According to transition-state theory on optB88-vdW//r2SCAN+rVV10, the reaction [C4H7O2]* + MoO2Cl2 → Cl* + [C4H7O2]MoO2Cl* at a full inhibitor layer of butanoic acid (bound by nPrCOOH → C4H7O2* + ½ H2; 5.6 per nm²) on TiN (100), bare (1.78 nm² cell, gas at 10 Pa) (remark: not checked against measurements; from a constrained structure, not a true saddle; in the adsorbed product the ligand only bridges to the surface; the constraint may raise the top; with estimated vibrations) has a log10(k_rev/s⁻¹) at 400 °C of 7.8.